Calculated properties

[rev-vdW-DF2] OH-covered monoclinic HfO2(-111) (2.3 terminal OH nm⁻², 2.3 bridging OH nm⁻²), band of the C-F stretch of CF bonded to C and two F (one mode per cell) at the reacting site after the step OH* + CF3COOH → O2CCF3* + H2O, cell area 1.3 nm² (remark: not checked against measurements; the product may have lower forms): infrared band strength per cell for out-of-plane polarisation = 36 km/mol
[r2SCAN+rVV10] α-cristobalite SiO2(101) with a single-silanol density of 4.9 nm⁻², band of the Si-O stretch of O bonded to Ru and Si (one mode per cell) at the reacting site after the step O-Ru(C5H5)(CO)2* + H2O → O-Ru(OH)(CO)2* + CpH (earlier: RuCpEt(CO)2 binds at O-H and loses Et as C2H6), cell area 1.6 nm² (remark: not checked against measurements; the product may have lower forms): infrared band strength per cell for out-of-plane polarisation = 140 km/mol
[PBEsol] β-Si3N4(0001) with 6.0 NH2/nm² and 6.0 NH/nm², band of the rock of CH3 bonded to N (mixed with the antisymmetric N-C stretch of CH3 bonded to N; the lower in wavenumber of 2 such; 10 modes per cell) at the reacting site after the step N-H* + Hf(NMe2)4 → N-Hf(NMe2)3* + HNMe2, cell area 1.5 nm² (remark: not checked against measurements; the product may have lower forms): infrared band strength per cell for out-of-plane polarisation = 6.4 km/mol
[PBEsol] bare Mo(110), band of the skeletal bend at CH bonded to two C and two Mo (the lower in wavenumber of 2 such; 2 modes per cell) at the reacting site before the step C5H5* → C5H4* + H* (earlier: Cp is adsorbed alone), 1.1 nm² cell (remark: not checked against measurements): infrared band strength per cell for out-of-plane polarisation = 0.0 km/mol
[rev-vdW-DF2] clean Ru(0001) surface, band of the rock of CH3 bonded to Al (mixed with the Al-C stretch of CH3 bonded to Al; the higher in wavenumber of 2 such; one mode per cell) at the reacting site after the step AlMe3 → AlMe2* + Me*, cell area 1.0 nm² (remark: not checked against measurements; the product may have lower forms): infrared band strength per cell for out-of-plane polarisation = 13 km/mol
[r2SCAN+rVV10] amorphous InGaZnO4 with 6.9 OH per nm², band of the rock of CH3 bonded to Ga (2 modes per cell) at the reacting site after the step O-GaMe2* + H2O → O-GaMe(OH)* + CH4 (earlier: GaMe3 binds at O-H and loses Me as CH4), 1.2 nm² cell (remark: not checked against measurements; one small patch, and a learned potential made the glass; the product may have lower forms): infrared band strength per cell for out-of-plane polarisation = 9.7 km/mol
[r2SCAN+rVV10] surface-hydroxylated α-Al2O3(0001) with bridge-bonded OH at an areal density of 15.3 nm⁻², band of the antisymmetric Si-C stretch of CH3 bonded to Si (mixed with the rock of CH3 bonded to Si; one mode per cell) at the reacting site after the step O-H* + SiMe2(NMe2)2 → O-SiMe2(NMe2)* + HNMe2, cell area 1.4 nm² (remark: not checked against measurements; the product may have lower forms): infrared band strength per cell for out-of-plane polarisation = 3.4 km/mol
[PBEsol] Si(111) with each topmost Si atom capped by a single H, band of the antisymmetric Si-C stretch of CH3 bonded to Si (mixed with the rock of CH3 bonded to Si; 2 modes per cell) at the reacting site after the step Si-H* + SiMe3(NMe2) → Si-SiMe3* + HNMe2, cell area 1.2 nm² (remark: not checked against measurements; the product may have lower forms): infrared band strength per cell for out-of-plane polarisation = 0.0 km/mol
[PBEsol] clean Ir(111) surface, band of the antisymmetric N-C stretch of CH3 bonded to N (the highest in wavenumber of 3 such; one mode per cell) at the reacting site after the step Ti(NMe2)4 → Ti(NMe2)3* + NMe2*, cell area 1.0 nm² (remark: not checked against measurements; the product may have lower forms): infrared band strength per cell for out-of-plane polarisation = 4.7 km/mol
[rev-vdW-DF2] Ge(100)-(2×1), with one OH and one H on each dimer, and every OH on the same side of the row, band of the bend of OH bonded to Ge (the higher in wavenumber of 2 such; one mode per cell) at the reacting site after the step O-H* + HfCl4 → O-HfCl3* + HCl, 1.3 nm² cell (remark: not checked against measurements; the product may have lower forms): infrared band strength per cell for out-of-plane polarisation = 1.4 km/mol
[PBEsol] clean rutile SnO2(110), band of the Sn-Cl stretch of Cl bonded to Sn (one mode per cell) at the reacting site after the step HfCl4 → HfCl3* + Cl*, cell area 1.3 nm² (remark: not checked against measurements; the product may have lower forms; less sure, as it couples to atoms that were held): infrared band strength per cell for out-of-plane polarisation = 14 km/mol
[rev-vdW-DF2] bare Rh(111), band of the antisymmetric Mo-O stretch of O bonded to Mo and Rh (one mode per cell) at the reacting site after the step MoO2Cl2 → MoO2Cl* + Cl*, 1.0 nm² cell (remark: not checked against measurements; the product may have lower forms): infrared band strength per cell for out-of-plane polarisation = 0.0 km/mol